First-principles data

HSE run on hexagonal AlHg₂Sr₂Zn (P6̄m2, No. 187) (remark: doubtful: it includes the strain energy of another functional's geometry) finished: formation energy = -0.40 eV per atom
GGA-PBEsol run on forsterite (dimagnesium silicate) finished: formation energy = -2.93 eV per atom; vs lab value: formation enthalpy -2175.7 kJ/mol (forsterite, 298 K)
MACE-MPA-0 (machine-learned potential) run on orthorhombic ordered Li₄OBr₀.₅Cl₁.₅ (Amm2, No. 38) finished: formation energy = -1.87 eV per atom
r²SCAN-L run on tetragonal CaCuGa₂Pd (I4̄m2, No. 119) (remark: doubtful: it includes the strain energy of another functional's geometry) finished: formation energy = -0.50 eV per atom
LDA run on rhombohedral Ag₃As₂Rb₃ (R3̄m, No. 166) finished: formation energy = -0.34 eV per atom
GGA-PBEsol run on orthorhombic HfO₈Ta₃ (Pmmm, No. 47) finished: formation energy = -2.87 eV per atom
rev-vdW-DF2 run on monoclinic ClCuI (C2/m, No. 12) finished: formation energy = -0.54 eV per atom
mBEEF run on monoclinic Ge₅S₆ (C2/m, No. 12) (remark: doubtful: it includes the strain energy of another functional's geometry) finished: formation energy = -0.11 eV per atom
HSE run on HfPdGa2 (Pnma) (remark: doubtful: it includes the strain energy of another functional's geometry) finished: formation energy = -0.73 eV per atom
MACE-MPA-0 (machine-learned potential) run on monoclinic N₂VZr₂ (C2/m, No. 12) finished: formation energy = -1.33 eV per atom
MACE-MPA-0 (machine-learned potential) run on Sc4FeZn3 (P4/mmm) finished: formation energy = -0.31 eV per atom
GGA-PBEsol run on tetragonal BaP₄Pd₂ (I4/mmm, No. 139) finished: formation energy = -0.73 eV per atom